Computed values

DFT (r2SCAN) predicts that O bound to the Si vacancy in TiSi2 (Cmcm, No. 63) (the lowest of the inequivalent Si sites, O next to 1 Si and 2 Ti) has an energy quantum of the softest of the three localised oxygen vibrations with the host held fixed of 36 meV, a ħω_2 of O in the frozen host (ω1 ≤ ω2 ≤ ω3) of 44 meV and a highest vibrational mode energy ħω of O (host atoms fixed) of 67 meV.

DFT (r2SCAN) predicts that oxygen interstitial migration in Pd (Fm-3m, No. 225) (at the highest saddle for diffusion in three dimensions, O next to 3 Pd) (remark: run without spin, though r2SCAN would give the crystal moments) has a lower vibrational energy ħω of O perpendicular to the migration path (host atoms fixed) of 65 meV and a ħω of O (stiffer of two modes perpendicular to the path, fixed host) of 65 meV.

DFT (r2SCAN) predicts that oxygen interstitial migration in Ti5Si3 (P63/mcm, No. 193) (at the highest saddle for diffusion in three dimensions, O next to 2 Si and 3 Ti) has a lower vibrational energy ħω of O perpendicular to the migration path (host atoms fixed) of 47 meV and a ħω of O (stiffer of two modes perpendicular to the path, fixed host) of 68 meV.